First-principles data

With r2SCAN meta-GGA, we obtain for cleavage along a (100) plane doped with Rh at Cu sites in Cu (copper) (Fm-3m) (3.92 Rh per nm² or 1 per 4 primitive cells of the plane, neutral cell, cut between atomic planes 1.79 Å apart) a normal traction Tn at rigid opening δ = 0.25 Å of 19.6 GPa, a normal traction Tn at rigid opening δ = 0.45 Å of 24.9 GPa, a normal traction Tn at rigid opening δ = 0.56 Å of 25.5 GPa, a normal traction Tn at rigid opening δ = 0.65 Å of 25.1 GPa, a normal traction Tn at rigid opening δ = 0.9 Å of 22.2 GPa and a normal traction Tn at rigid opening δ = 1.4 Å of 13.3 GPa.

Calculations on cleavage through a sheet of interstitial H in the (0001) plane of Ru (P63/mmc) (5.26 H per nm² or 1 per 3 primitive cells of the plane, neutral cell, cut between atomic planes 2.13 Å apart) with r2SCAN meta-GGA yield a normal traction Tn at rigid opening δ = 2.2 Å of 5.53 GPa.